{"formula": "BeLa3PS4", "sg": "P-43m, No. 215", "case": "(001) biaxial strain, ε = -1%", "xc": "DFT-PBEsol", "energy relative to the unstrained cell [meV/atom]": 1.538, "mean in-plane stress, positive in tension [GPa]": -0.960}
{"formula": "W3MoO12", "sg": "P4/mmm, No. 123", "case": "(001) biaxial strain, ε = +0.5%", "xc": "DFT-PBEsol", "energy relative to the unstrained cell [meV/atom]": 1.117, "mean in-plane stress, positive in tension [GPa]": 3.284}
{"formula": "InGa3Al2P6", "sg": "Cm, No. 8", "case": "(100) in-plane biaxial strain of +2.4%, no out-of-plane cell relaxation", "xc": "PET-OMAD-S (machine-learned potential)", "energy relative to the unstrained cell [meV/atom]": 13.75, "mean in-plane stress, positive in tension [GPa]": 4.099}
{"formula": "Cd6S3Se2Te", "sg": "P3m1", "case": "+1.5% biaxial strain in the (0001) plane, other dimensions held", "xc": "DFT-PBE", "energy relative to the unstrained cell [meV/atom]": 3.707, "mean in-plane stress, positive in tension [GPa]": 1.490}
{"formula": "marcasite-type OsP2", "sg": "Pnnm, No. 58", "case": "uniaxial [010] strain of +0.8%", "xc": "DFT (r2SCAN)", "energy relative to the unstrained cell [meV/atom]": 1.611, "uniaxial stress, positive in tension [GPa]": 4.268}
{"formula": "Mg2CdHg3O6", "sg": "R3, No. 146", "case": "(0001) in-plane biaxial strain of +2%, no out-of-plane cell relaxation", "xc": "PBE+D4", "remark": "doubtful: it includes the strain energy of another functional's geometry", "energy relative to the unstrained cell [meV/atom]": -1.866}
{"formula": "Li2TaOsO6", "sg": "R3, No. 146", "case": "(0001) biaxial strain, ε = -1.2%", "xc": "PET-OMat-S (machine-learned potential)", "energy relative to the unstrained cell [meV/atom]": 2.154, "mean in-plane stress, positive in tension [GPa]": -2.554}
{"formula": "HfZrSn2Se8", "case": "atomically thin sheet, -1.2% uniaxial strain along the shortest lattice vector", "xc": "DFT (LDA)", "remark": "doubtful", "energy relative to the unstrained cell [meV/atom]": 0.326}